According to DFT-HSE06, Ag5SbO4Se (space group P4/nmm) has a calculated lowest direct bandgap of 1.173 eV.